Simulation summary

* oxygen on a monolayer of Pt on Ru(0001), after 1 L of O2 at 700 K: kinetic Monte Carlo on r²SCAN (VASP) oxygen coverage 0.00 ML
* oxygen on a monolayer of Re on Pd(111): RPA (GPAW) O adsorption energy at 1/4 ML -3.41 eV, O adsorption energy from 1/4 to 1/2 ML -3.41 eV
* O2 on 3/4 ML O/Rh(111) under -2% lattice strain: r²SCAN (VASP) O2 dissociation barrier 1.09 eV, O2 dissociative adsorption energy -0.04 eV, work function before O2 arrives 6.59 eV
* oxygen on a monolayer of Nb on Ta(110): the mean of r²SCAN and BEEF-vdW O adsorption energy at 1/4 ML -4.76 eV, O adsorption energy from 1/4 to 1/2 ML -4.63 eV, energy of swapping the top two layers under oxygen 0.12 eV/atom
* second variant of the Mo Σ17(530) GB with one vacancy at the open site and one at the tight site: PET-MAD (a learned potential, grain ang: 11) segregation energy per defect -1.52 eV, boundary energy 3.192 J/m², excess volume 0.562 Å
* O/Pd(111) system at an applied strain of +10%: HSE06 (our DFT code, free layers: 6, k points: 12, layers: 8) O adsorption energy at 1/4 ML -1.07 eV, change in work function at 1/4 ML 0.58 eV
* Σ9(221) grain boundary in Cu with C at interstitial site 1 and O at the loose substitutional site: PET-MAD (a learned potential) segregation energy per defect -0.8 eV, boundary energy -0.46 J/m², excess volume 1.10 Å
* fluorine moving along the Si(0)–Si(II)–O route at the model A (001) Si–SiO2 interface (entry 22, 2.38 Å Si–Si bond, 139° Si–O–Si angle, total charge -1): HSE06 (CP2K, on relaxed structures, arrangements: 3, test path: True) migration barrier 0.3 eV
* O/Fe(110) system at an applied strain of +8%: the mean of r²SCAN and BEEF-vdW O adsorption energy at 1/4 ML -3.55 eV, O adsorption energy from 1/4 to 1/2 ML -2.60 eV, O adsorption energy from 1/2 to 1 ML -1.61 eV, change in work function at 1/4 ML 0.60 eV, upright O vibration at 1/4 ML 445 cm⁻¹, energy of swapping the top two layers under oxygen 0.00 eV/atom
* S hopping along Si¹⁺-O-Si²⁺ at a Si(001)/SiO2 interface, model A (across 13: Si-O-Si 141°): HSE06 (CP2K, on relaxed structures, auxiliary basis: admm-tz2p) energy change in the hop 0.370 eV
* a Σ7(123) grain boundary in Ir with P in hole 2 and C in hole 3: LDA (VASP, on a learned potential's structure, mesh ang: 32) segregation energy per defect -1.03 eV
* a-Ti0.50Si0.50/Si (contact sample 7, dopant: B_Si, plane 3, site 3, NN: 4 Si): r²SCAN (our DFT code, unrelaxed, k points: 4) segregation energy from the bulk -0.4 eV, shift of the electron barrier 0.391 eV
* the insertion of Ga(CH3) into H3Si-SiH3: MP2 (Psi4) singlet-triplet gap of the attacker 218.31 kJ/mol
* the insertion of CF2 into H3Si-OCH3: CCSD(T) (Psi4, basis: def2-TZVPD) insertion barrier 32.81 kJ/mol
* As migration along O-Si⁴⁺-S (S substituting for O) at the Si(110)/SiO2 interface under -5.0% strain (model E, site 20, Si-O-Si angles 148° and 132°): HSE06 (VASP, on relaxed structures, arrangements: 3) formation energy relative to the atom in crystalline Si 4.53 eV
* phosphorus in place of germanium at site 6, coordinated to 7 Ti and 2 Si, inside the amorphous Ti0.62(Si,Ge)0.38 layer contacting the Si0.5Ge0.5 substrate (sample 4): HSE06 + SOC segregation energy from the bulk -1.94 eV, shift of the electron barrier -0.02 eV
* platinum (111) surface with adsorbed O from an O2 exposure of 3 × 10⁻⁶ Torr·s at 350 K: kinetic Monte Carlo on the mean of r²SCAN and BEEF-vdW (remark: a saddle wasn't confirmed) oxygen coverage 0.00 ML
* +1%-strained Al/Os/Ir(111) surface (one Al layer) with adsorbed oxygen: the mean of r²SCAN and BEEF-vdW O adsorption energy at 1/4 ML -4.85 eV, O adsorption energy from 1/4 to 1/2 ML -4.82 eV, O adsorption energy from 1/2 to 1 ML -5.02 eV, change in work function at 1/4 ML 0.24 eV, upright O vibration at 1/4 ML 477 cm⁻¹, energy of swapping the top two layers under oxygen 0.94 eV/atom
* O_ads on Pt(111) covered with one monolayer of Ni (strain = -2.5%): the mean of r²SCAN and BEEF-vdW O adsorption energy at 1/4 ML -2.78 eV, upright O vibration at 1/4 ML 418 cm⁻¹, energy of swapping the top two layers under oxygen 0.54 eV/atom
* the insertion of P(OH) into H3Si-SiH3: CCSD(T) at the basis limit insertion barrier 2.13 kJ/mol, reaction energy -270.65 kJ/mol, singlet-triplet gap of the attacker -62.76 kJ/mol
* a Σ13(320) grain boundary in Cu: DFT (r2SCAN) excess volume 0.282 Å, specific resistance 0.121 fΩ m²
* substitutional P on Si site 4 (1 Ni, 2 Ge and 2 Si neighbors) in plane 2 of the amorphous Ni0.50(Si,Ge)0.50/Si0.5Ge0.5 interface (sample 4): r²SCAN (our DFT code, on VASP's structure, k points: 4) segregation energy from the bulk -1.04 eV, shift of the electron barrier -0.105 eV
* Si-site Sn at the junction of amorphous Ti0.50(Si,Ge)0.50 with Si0.5Ge0.5 (sample no. 13, layer 2, site no. 1, local environment: 1 Ge, 3 Si): r²SCAN (VASP, relaxed) segregation energy from the bulk 0.04 eV, shift of the electron barrier 0.008 eV, volume added by the dopant 7.38 Å³
* O/Re/Os/Re(0001) at -1% strain: r²SCAN (our DFT code, four layers) O adsorption energy at 1/4 ML -3.72 eV, upright O vibration at 1/4 ML 547 cm⁻¹